{"compound": "Li2Mg4Ag2Si3", "space_group": "Immm", "method": "r²SCAN", "share of sunlight that a flat surface absorbs [%]": 49, "plasmonic quality −ε1/ε2 at 300 nm": 0.91, "reflectance at 300 nm [%]": 66, "transmittance of daylight through a film 10 nm thick [%]": 15, "contrast of the reflectance between polarisations at 300 nm [points]": 5}
{"compound": "OsRuSc2", "space_group": "Fm-3m", "method": "r²SCAN", "share of sunlight that a flat surface absorbs [%]": 37, "plasmonic quality −ε1/ε2 at 633 nm": 0.00, "reflectance at 633 nm [%]": 31, "transmittance of daylight through a film 10 nm thick [%]": 36, "contrast of the reflectance between polarisations at 633 nm [points]": 0, "ratio of the second-greatest to the greatest of the three principal plasma energies": 1}
{"compound": "Ge2LuNi2", "space_group": "I4/mmm", "method": "r²SCAN", "share of sunlight that a flat surface absorbs [%]": 43, "plasmonic quality −ε1/ε2 at 633 nm": 0.08, "reflectance at 633 nm [%]": 44, "transmittance of daylight through a film 10 nm thick [%]": 41, "contrast of the reflectance between polarisations at 633 nm [points]": 9, "mean ε2 of the transitions between bands from 800 to 2500 nm": 25.2}
{"compound": "BiSb2Te", "space_group": "P-3m1", "method": "r²SCAN", "share of sunlight that a flat surface absorbs [%]": 27, "plasmonic quality −ε1/ε2 at 350 nm": 2.71, "reflectance at 350 nm [%]": 82, "transmittance of daylight through a film 10 nm thick [%]": 17, "contrast of the reflectance between polarisations at 350 nm [points]": 10}
{"compound": "ordered Mg0.625Hg0.375", "space_group": "P63/mcm", "method": "r²SCAN", "share of sunlight that a flat surface absorbs [%]": 19, "plasmonic quality −ε1/ε2 at 633 nm": 1.17, "reflectance at 633 nm [%]": 79, "transmittance of daylight through a film 10 nm thick [%]": 18, "contrast of the reflectance between polarisations at 633 nm [points]": 2, "ratio of the second-greatest to the greatest of the three principal plasma energies": 0.90}
{"compound": "Nb2Se3", "space_group": "P21/m", "method": "r2SCAN+rVV10", "share of sunlight that a flat surface absorbs [%]": 59, "plasmonic quality −ε1/ε2 at 633 nm": 0.00, "reflectance at 633 nm [%]": 39}
{"compound": "Ga2GeMgPt2", "space_group": "P-4m2", "method": "r²SCAN", "share of sunlight that a flat surface absorbs [%]": 27, "plasmonic quality −ε1/ε2 at 532 nm": 0.90, "reflectance at 532 nm [%]": 61, "transmittance of daylight through a film 10 nm thick [%]": 45, "contrast of the reflectance between polarisations at 532 nm [points]": 13, "ratio of the second-greatest to the greatest of the three principal plasma energies": 1}
{"compound": "Ag2Na2Sn", "space_group": "R-3m", "method": "r²SCAN", "share of sunlight that a flat surface absorbs [%]": 38, "plasmonic quality −ε1/ε2 at 633 nm": 0.86, "reflectance at 633 nm [%]": 65, "transmittance of daylight through a film 10 nm thick [%]": 44, "contrast of the reflectance between polarisations at 633 nm [points]": 29, "ratio of the second-greatest to the greatest of the three principal plasma energies": 1}
{"compound": "Bi2SrZn", "space_group": "I4/mmm", "method": "r²SCAN", "share of sunlight that a flat surface absorbs [%]": 48, "plasmonic quality −ε1/ε2 at 555 nm": 0.00, "reflectance at 555 nm [%]": 44, "transmittance of daylight through a film 10 nm thick [%]": 28, "contrast of the reflectance between polarisations at 555 nm [points]": 3, "ratio of the second-greatest to the greatest of the three principal plasma energies": 1}
{"compound": "CuHfSi", "space_group": "Pnma", "method": "r²SCAN", "share of sunlight that a flat surface absorbs [%]": 49, "plasmonic quality −ε1/ε2 at 633 nm": 0.00, "reflectance at 633 nm [%]": 48, "contrast of the reflectance between polarisations at 633 nm [points]": 6, "ratio of the second-greatest to the greatest of the three principal plasma energies": 0.77}
{"compound": "LiRhSr2", "space_group": "Fm-3m", "system": "wavelength: 633, thickness: 10", "method": "PBEsol", "share of sunlight that a flat surface absorbs [%]": 42, "transmittance of daylight through a film 10 nm thick [%]": 36, "width of the hyperbolic range of photon energy [eV]": 0.00, "contrast of the reflectance between polarisations at 633 nm [points]": 0, "mean absorption of a small sphere in water from 400 to 700 nm [μm² per μm³]": 33.3, "mean absorption of a small sphere in water from 700 to 1350 nm [μm² per μm³]": 6.3}
{"compound": "CsCl-type IrLu", "method": "r²SCAN", "share of sunlight that a flat surface absorbs [%]": 34, "plasmonic quality −ε1/ε2 at 633 nm": 1.10, "reflectance at 633 nm [%]": 71, "transmittance of daylight through a film 10 nm thick [%]": 46, "contrast of the reflectance between polarisations at 633 nm [points]": 0, "ratio of the second-greatest to the greatest of the three principal plasma energies": 1}
{"compound": "In7Sr", "space_group": "P4/mmm", "method": "r²SCAN", "share of sunlight that a flat surface absorbs [%]": 15, "plasmonic quality −ε1/ε2 at 532 nm": 1.90, "reflectance at 532 nm [%]": 84, "transmittance of daylight through a film 10 nm thick [%]": 17, "contrast of the reflectance between polarisations at 532 nm [points]": 2}
{"compound": "WCoB", "space_group": "Pnma", "method": "r²SCAN", "share of sunlight that a flat surface absorbs [%]": 40, "plasmonic quality −ε1/ε2 at 633 nm": 0.00, "reflectance at 633 nm [%]": 59, "contrast of the reflectance between polarisations at 633 nm [points]": 5, "ratio of the second-greatest to the greatest of the three principal plasma energies": 0.75}
{"compound": "Cd2Mg2Sr", "space_group": "I4/mmm", "method": "r2SCAN+rVV10", "share of sunlight that a flat surface absorbs [%]": 26, "plasmonic quality −ε1/ε2 at 300 nm": 1.27}
{"compound": "BaCd2Pd2", "space_group": "I4/mmm", "method": "r²SCAN", "share of sunlight that a flat surface absorbs [%]": 39, "plasmonic quality −ε1/ε2 at 633 nm": 0.26, "reflectance at 633 nm [%]": 53, "transmittance of daylight through a film 10 nm thick [%]": 31, "contrast of the reflectance between polarisations at 633 nm [points]": 15, "mean ε2 of the transitions between bands from 800 to 2500 nm": 31.2}
{"compound": "ScHfTi2N4", "space_group": "R3m", "method": "r²SCAN", "share of sunlight that a flat surface absorbs [%]": 43, "plasmonic quality −ε1/ε2 at 633 nm": 0.50, "reflectance at 633 nm [%]": 46, "contrast of the reflectance between polarisations at 633 nm [points]": 16, "ratio of the second-greatest to the greatest of the three principal plasma energies": 1}
{"compound": "Pt3Ge", "space_group": "I4/mcm", "method": "r²SCAN", "share of sunlight that a flat surface absorbs [%]": 42, "plasmonic quality −ε1/ε2 at 633 nm": 0.00, "reflectance at 633 nm [%]": 58, "transmittance of daylight through a film 10 nm thick [%]": 15}
{"compound": "BaPbSn2", "space_group": "R-3m", "method": "r²SCAN", "share of sunlight that a flat surface absorbs [%]": 34, "plasmonic quality −ε1/ε2 at 800 nm": 0.41, "reflectance at 800 nm [%]": 65, "transmittance of daylight through a film 10 nm thick [%]": 27, "contrast of the reflectance between polarisations at 800 nm [points]": 24}
{"compound": "CdPtSn", "space_group": "P4/nmm", "method": "r²SCAN", "share of sunlight that a flat surface absorbs [%]": 26, "plasmonic quality −ε1/ε2 at 633 nm": 1.82, "reflectance at 633 nm [%]": 80, "transmittance of daylight through a film 10 nm thick [%]": 43, "contrast of the reflectance between polarisations at 633 nm [points]": 4, "ratio of the second-greatest to the greatest of the three principal plasma energies": 1}
{"compound": "LuScPtAu", "space_group": "F-43m", "method": "r²SCAN", "share of sunlight that a flat surface absorbs [%]": 35, "plasmonic quality −ε1/ε2 at 633 nm": 0.88, "reflectance at 633 nm [%]": 58, "transmittance of daylight through a film 10 nm thick [%]": 57, "contrast of the reflectance between polarisations at 633 nm [points]": 0, "ratio of the second-greatest to the greatest of the three principal plasma energies": 1}
{"compound": "Ca2Mg2Pd", "space_group": "I4/mmm", "method": "r²SCAN", "share of sunlight that a flat surface absorbs [%]": 25, "plasmonic quality −ε1/ε2 at 532 nm": 1.28, "reflectance at 532 nm [%]": 72, "transmittance of daylight through a film 10 nm thick [%]": 37, "contrast of the reflectance between polarisations at 532 nm [points]": 4}
{"compound": "1T-NbTe2", "method": "r2SCAN+rVV10", "share of sunlight that a flat surface absorbs [%]": 56, "redness a* less yellowness b*": 2}
{"compound": "GeNaPt", "space_group": "Pnma", "method": "r²SCAN", "share of sunlight that a flat surface absorbs [%]": 39, "plasmonic quality −ε1/ε2 at 633 nm": 0.21, "reflectance at 633 nm [%]": 56, "transmittance of daylight through a film 10 nm thick [%]": 28, "contrast of the reflectance between polarisations at 633 nm [points]": 7}
{"compound": "BaGe2Ru2", "space_group": "Fddd", "method": "r²SCAN", "share of sunlight that a flat surface absorbs [%]": 53, "plasmonic quality −ε1/ε2 at 633 nm": 0.00, "reflectance at 633 nm [%]": 44, "transmittance of daylight through a film 10 nm thick [%]": 26, "contrast of the reflectance between polarisations at 633 nm [points]": 14, "mean ε2 of the transitions between bands from 800 to 2500 nm": 23.6}
{"compound": "Cl2NZr2", "space_group": "P-3m1", "method": "r²SCAN", "share of sunlight that a flat surface absorbs [%]": 49, "plasmonic quality −ε1/ε2 at 633 nm": 0.00, "reflectance at 633 nm [%]": 52, "transmittance of daylight through a film 10 nm thick [%]": 62}
{"compound": "Th2CSb", "space_group": "R-3m", "method": "r²SCAN", "share of sunlight that a flat surface absorbs [%]": 54, "plasmonic quality −ε1/ε2 at 633 nm": 0.06, "reflectance at 633 nm [%]": 50, "transmittance of daylight through a film 10 nm thick [%]": 42}
{"compound": "BaZn2Sn2", "space_group": "P4/nmm", "method": "r²SCAN", "share of sunlight that a flat surface absorbs [%]": 42, "plasmonic quality −ε1/ε2 at 532 nm": 0.00, "reflectance at 532 nm [%]": 57, "transmittance of daylight through a film 10 nm thick [%]": 18, "contrast of the reflectance between polarisations at 532 nm [points]": 1}
{"compound": "HfInPd2", "space_group": "Fm-3m", "method": "r²SCAN", "share of sunlight that a flat surface absorbs [%]": 44, "plasmonic quality −ε1/ε2 at 633 nm": 0.41, "reflectance at 633 nm [%]": 49, "transmittance of daylight through a film 10 nm thick [%]": 49, "contrast of the reflectance between polarisations at 633 nm [points]": 0, "mean ε2 of the transitions between bands from 800 to 2500 nm": 32.2}
{"compound": "CaIn2Pt", "space_group": "Cmcm", "method": "r²SCAN", "share of sunlight that a flat surface absorbs [%]": 41, "plasmonic quality −ε1/ε2 at 633 nm": 0.17, "reflectance at 633 nm [%]": 54}
{"compound": "4Hb-S2Ta", "space_group": "P63/mmc", "method": "r²SCAN", "share of sunlight that a flat surface absorbs [%]": 63, "plasmonic quality −ε1/ε2 at 633 nm": 0.00, "reflectance at 633 nm [%]": 28, "transmittance of daylight through a film 10 nm thick [%]": 63}
{"compound": "CaGa2Ni", "space_group": "Cmcm", "method": "r²SCAN", "share of sunlight that a flat surface absorbs [%]": 40, "plasmonic quality −ε1/ε2 at 633 nm": 0.37, "reflectance at 633 nm [%]": 55, "transmittance of daylight through a film 10 nm thick [%]": 37, "contrast of the reflectance between polarisations at 633 nm [points]": 4, "mean ε2 of the transitions between bands from 800 to 2500 nm": 30.4}